Simulation summary

- MoNb7 (P4/mmm), under biaxial strain of +1.5% in the (110) plane: HSE (remark: doubtful) ΔE vs. the undeformed cell 4.530 meV per atom
- ZnAs2Te (R3m): rev-vdW-DF2 electron band mass 0.20 m_e
- In2PdRh (P4/mmm), initial space group P4/mmm, form 1: r²SCAN a 6.241 angstrom, c-axis length 6.959 angstrom, density 10.76 g/cm3, mean nearest-neighbor separation 2.802 angstrom, shortest interatomic distance involving Rh 2.796 angstrom
- MoCu2Te4 (I-42m): rev-vdW-DF2 a 5.724 angstrom, c-axis length 11.66 angstrom, density 6.374 g/cm3, mean nearest-neighbor separation 2.584 angstrom